Calculated properties

| formula | case | theory | remark | result |
|---|---|---|---|---|
| F diffusion along the Σ19 (116)[1-10] symmetric tilt grain boundary in bcc W | - | r2SCAN | this method missed its lab check | activation enthalpy of diffusion in the [1-10] direction, including any defect formation enthalpy 0.80 eV; activation enthalpy of diffusion in the [33-1] direction, including any defect formation enthalpy 3.26 eV; activation energy difference relative to bulk diffusion, along the easiest direction -0.16 eV; segregation-corrected activation energy difference, Q_gb + E_seg − Q_bulk (easiest direction) -4.08 eV |
| a 2-atom Au cluster on TiN(111), with a full layer of F in the places of the next N | lowest flat-lying form | r²SCAN+rVV10 | an idealized termination | shortest Au-Au distance in the cluster 2.48 Å; d_min to surface F 2.89 Å; net atomic charge summed over the cluster, Bader method 0.04 e; net spin magnetisation of the cluster by Hirshfeld partitioning 0.0 μB; cluster/support interaction energy with the isolated cluster kept at its adsorbed geometry (positive for attraction) 0.41 eV |
| MoO2Br2···Si(NH2)(OSiH3)3 precursor complex en route to MoO(OSi(OSiH3)3)(NH2)Br2 in the gas phase | singlet; second reactant: a molecular model of an amino group on oxide; surface modeled: silicon oxynitride | PW6B95-D3(BJ)//ωB97X-D3(BJ) | not checked against measurements | enthalpy change from the free reactants at 298 K -88.9 kJ/mol |
| reaction Al(CH3)2(Cp)* → Al(CH3)(Cp)* + CH3* on Al/Cu-terminated θ-CuAl2(101) | - | optB88-vdW//rev-vdW-DF2 | the same calculation in rev-vdW-DF2 missed its lab check | E_TS − E_IS, with the adsorbed reactant as initial state 0.25 eV; transition-state energy relative to the gas-phase reactant -1.06 eV |